Computed values

Cu diffusion along the coincidence interface of Ru(0001) with Al-terminated α-Al2O3(0001), matched at 3:1 surface cells, rotated by 30°, Al2O3 strained by -1.6% and -1.6%; r²SCAN (remark: this method missed its lab check; an idealized interface; the cell's two interfaces act on each other across the thin layer); migration barrier of the Cu_Ru–V_Ru complex in the [2-1-10] direction: 2.21 eV; migration barrier of the Cu_Ru–V_Ru complex in the [01-10] direction: 2.21 eV; Cu interstitial(cy) migration barrier along [2-1-10]: 1.31 eV; Cu interstitial(cy) migration barrier along [01-10]: 1.31 eV